DFT results

| compound | symmetry | case | functional | limiting carrier injection barrier from rutile TiO₂ (HSE06) [eV] | CBO vs rutile TiO₂ (HSE06) [eV] | HSE06 hole injection barrier from rutile TiO₂ [eV] |
|---|---|---|---|---|---|---|
| CuAl3P2Se2 | P-4m2 | (001) surface | band alignment (HSE06, as a correction to r2SCAN+rVV10) | -2.90 | 1.40 | -2.90 |